DFT results

Within HSE06 at r²SCAN's lattice, the complex formed by Si incorporated on the Hf sublattice and Si incorporated on the Hf sublattice (Si<sub>Hf</sub>–Si<sub>Hf</sub>) in m-HfO<sub>2</sub> (charge 0, C1 symmetry, local vibrational mode: the highest of 2, mainly a stretch of O-Si) (remark: its lab check passed, but had no case like this) is found to have a harmonic wavenumber of 938 cm-1. Within ωB97X-D3(BJ), gaseous SiFCl2 (name: dichlorofluorosilyl radical) is found to have a harmonic wavenumber (mode 1 of 6 in ascending order) of 171 cm-1, a harmonic wavenumber (mode 2 of 6 in ascending order) of 232 cm-1, a harmonic wavenumber (mode 3 of 6 in ascending order) of 294 cm-1, a harmonic wavenumber (mode 4 of 6 in ascending order) of 524 cm-1, a harmonic wavenumber (mode 5 of 6 in ascending order) of 610 cm-1 and a harmonic wavenumber (mode 6 of 6 in ascending order) of 902 cm-1. Within rev-vdW-DF2, the band of the antisymmetric C-H stretch of CH3 bonded to Al (4 modes per cell) at the reacting site after the step Si-H* + AlMe3 → Si-AlMe2* + CH4 on Si(100)-(2×1), with one H on each dimer atom (1.2 nm² cell) (remark: the product may have lower forms) is found to have a harmonic wavenumber (intensity-weighted mean) of 2998 cm-1. The complex formed by C incorporated on the O sublattice and Si incorporated on the Zr sublattice (C<sub>O</sub>–Si<sub>Zr</sub>) in m-ZrO<sub>2</sub> (charge +2, at a 3-fold site of O, C1 symmetry, local vibrational mode: the highest of 2) was studied in RPBE at r²SCAN's lattice (remark: its lab check passed, but had no case like this), where its harmonic wavenumber equals 1013 cm-1. Within rev-vdW-DF2, the band of the bend of CH bonded to two C and Ru (mixed with the C-C stretch of CH bonded to two C and Ru; the highest in wavenumber of 5 such; 2 modes per cell) at the reacting site after the step O-H* + RuCp2 → O-Ru(C5H5)* + CpH on OH-terminated α-cristobalite SiO<sub>2</sub>(101) with 4.9 single Si-OH groups per nm² (cell area 1.6 nm²) (remark: such values missed their lab check in r2SCAN+rVV10; the product may have lower forms) is found to have a harmonic wavenumber (intensity-weighted mean) of 1377 cm-1. Within DFT (PBEsol), O incorporated on the Se sublattice (O<sub>Se</sub>) in 2H-WSe<sub>2</sub> (2H polytype, at the measured lattice, charge 0, C3v symmetry, local vibrational mode: the 3rd highest of 3, mostly of atoms other than the defect's O, in a phonon gap) (remark: its lab check passed, but had no case like this) is found to have a harmonic wavenumber of 153 cm-1. Within RPBE at r²SCAN's lattice, O incorporated on the As sublattice (O<sub>As</sub>) in CuAu-type GaInAs<sub>2</sub> (In and Ga in alternate (001) planes (the real alloy is mostly random), charge +1, Cs symmetry, local vibrational mode: the highest of 2, mainly a stretch of Ga-O) is found to have a harmonic wavenumber (64-site cell, one k-point) of 426 cm-1. Within r2SCAN meta-GGA, the complex formed by N incorporated on the O sublattice and a H interstitial (N<sub>O</sub>–H<sub>i</sub>) in α-Al<sub>2</sub>O<sub>3</sub> (charge 0, C1 symmetry, local vibrational mode: the 3rd highest of 3, a bend or wag of H across its bond to N) is found to have a harmonic wavenumber of 982 cm-1 and a harmonic wavenumber (¹⁵N in place of ¹⁴N at the defect's N) of 973 cm-1.